| Formula | System | Method | Remark | d_min(H_ads-Ga_surf) [Å] | Largest change in d(Si–H) from the free to the adsorbed molecule [Å] |
|---|---|---|---|---|---|
| SiH4/fluorinated β-Ga2O3(010) (F_t 2.9 nm⁻², F_br 8.7 nm⁻²) | adsorbed without dissociation, 0.73/nm² | r2SCAN+rVV10 | the surface is metastable, as it has a lower form | 1.82 | 0.048 |